Simulation summary

Within DFT-PBEsol, BeAs2 (space group C2/c) (under biaxial strain of -1.6% in the (001) plane) is found to have an energy relative to the unstrained structure of 4.347 meV per atom and a half-trace of the in-plane stress tensor (compression negative) of -2.347 GPa. Within SevenNet-0 (machine-learned potential), NiCo3 (space group P-6m2) is found to have an average volume per atom of 10.8 Å3/atom. Within DFT-r2SCAN, CuPt2Co3 (space group C2/m) ((001) plane strained biaxially by -2.25%, remaining dimensions unchanged) is found to have a calculated bandgap energy of 0.00 eV. Within DFT-PBEsol, CoBa2PO6 (space group Fm-3m) (remark: without LO-TO splitting) is found to have an ω_max(Γ) of 654 1/cm. Mo4Bi3AlN12 (space group C2) was studied in DFT-PBEsol, where its hole conductivity effective mass (directional harmonic mean) equals 0.968 m_0. Within DFT-r2SCAN, InOsHf2 (space group P4/mmm) (using the Hf2FeIn cell parameters) is found to have a near-Fermi-level density of states (DOS, window half-width ≈ 0.2 eV) of 0.691 states/eV per atom. Cu3KRb2Sb2 (space group R-3m) was studied in PBEsol+D3(BJ), where its calculated smallest direct gap equals 1.219 eV. Within PBEsol+DMFT, Ir8Fe (space group I4/mmm) (under biaxial strain of +1% in the (001) plane) is found to have a largest persistent d-electron local moment in the paramagnet of 1.106 μB, a maximum instantaneous local moment of a d shell of 2.162 μB and a quasiparticle mass enhancement of 1.349. Within DFT-HSE06, Al2ZnO4 spinel (space group Fd-3m) (+1% strain along the [110] axis, no transverse cell relaxation) is found to have a mean nearest-neighbour (NN) spacing of 1.921 Å, a shortest O–X distance (X in the first shell) of 1.914 Å and a longest O–neighbour distance in the first coordination sphere of 1.964 Å. Within AM05, Cr2YSi2 (space group I4/mmm) (remark: doubtful: it includes the strain energy of another functional's geometry) is found to have a ΔEf of -0.45 eV per atom. TaNO2F6 (space group C2/m) was studied in BEEF-vdW, where its average volume per atom equals 15.3 Å3/atom. Sn2AuNi3 (space group P6/mmm) (P6/mmm atomic arrangement with 67% mixed pairs) was studied in M06-SX, where its calculated bandgap energy equals 0.00 eV. Within DFT-r2SCAN, K3AuS2 (space group R32) (remark: doubtful: the cell is unstable against strain in DFT) is found to have a c11 of 20.16 GPa, a c12 of 17.62 GPa, a c13 of 12.93 GPa, a c33 of 25.03 GPa and a c44 of -4.94 GPa. Within DFT-PBEsol, TiLaP2 (space group R-3m) is found to have a bulk modulus B0 of 106 GPa. Within GW (G0W0 from r²SCAN), YScO3 (space group Pnma) (-3% uniaxial strain along [001]) is found to have a strong-absorption edge at α = 10 × 10⁴ cm⁻¹ of 7.166 eV, a R at 589 nm of 10.69 %, an index of refraction n for 589 nm light of 1.971, a k at 589 nm of 0.000, an index of refraction n for 193 nm light of 2.406 and a k at 193 nm of 0.000. Within WC, SnPbMg2Se2Te2 (space group P3m1) (-3% biaxial strain in the (0001) plane, other dimensions held) is found to have an effective mass of electrons of 0.37 m_0. Mo2CrRuN4 (space group P3m1) was studied in DFT-PBEsol, where its average volume per atom equals 9.3 Å3/atom. NiAg8 (space group I4/mmm) was studied in DFT-HSE06, where its c33 equals 115.0 GPa, its c44 equals 53.20 GPa, its Poisson's ratio νH in the Hill approximation equals 0.353, its longitudinal sound speed in the polycrystalline material equals 3.691 km/s, its polycrystalline transverse sound velocity equals 1.758 km/s and its Debye temperature ΘD from the average sound velocity equals 229.6 K. Within AM05, OsCsF6 (space group R-3m) (uniaxial strain ∥ [1-100]: +1%) is found to have an average volume per atom of 18.9 Å3/atom. Within TASK, Al4Co5Ti3 (space group Pmm2) (remark: doubtful) is found to have a net magnetic moment μ of 0.17 μB/atom. C18H12N6NiS4 (space group P-1) (under 3 GPa pressure) was studied in HISS, where its calculated smallest direct gap equals 2.281 eV. MoMg2O5 (space group Cmcm) (under 10 GPa pressure) was studied in GLLB-SC, where its calculated smallest direct gap equals 3.533 eV. Within PET-OMat-S (machine-learned potential), HfSe2 (space group Pca21) is found to have a polycrystalline shear modulus in the Voigt-Reuss-Hill approximation of 34.70 GPa, a Hill Young's modulus EH of 90.54 GPa, a Poisson's ratio νH in the Hill approximation of 0.305, a longitudinal sound speed in the polycrystalline material of 3.920 km/s, a polycrystalline transverse sound velocity of 2.078 km/s and a Debye temperature ΘD from the average sound velocity of 242.5 K. In4HgP4Se (space group R3m) was studied in TPSS, where its hole conductivity effective mass (directional harmonic mean) equals 0.115 m_0. Nb3SeS (space group Cmcm) was studied in BEEF-vdW (remark: doubtful), where its near-Fermi-level density of states (DOS, window half-width ≈ 0.2 eV) equals 0.465 states/eV per atom. MnBeO2 (space group I-42d) (using the BeCdO2 cell parameters) was studied in RS-DDH, where its calculated bandgap energy equals 3.27 eV. Within r²SCAN+rVV10, SrMnBi2 (space group I-4m2) (at 6 GPa) is found to have a net magnetic moment μ of 0.00 μB/atom. ordered Mg0.2Cd0.4Hg0.4Te (space group Imm2) was studied in TPSS (remark: doubtful: it includes the strain energy of another functional's geometry), where its ΔEf equals -0.39 eV per atom. Co2N (space group Pnnm) was studied in DFT-PBEsol, where its ΔEf equals -0.06 eV per atom. Pd2Co3 (space group P4/mmm) was studied in DFT-PBEsol, where its polycrystalline transverse sound velocity equals 3.096 km/s and its Debye temperature ΘD from the average sound velocity equals 446.4 K. Within DFT (LDA), Co4Ir3 (space group Immm) (under 6 GPa pressure) is found to have a calculated bandgap energy of 0.00 eV. Within rVV10, Sn2ZrS6 (space group R-3) (remark: without LO-TO splitting) is found to have an ω_max(Γ) of 306 1/cm.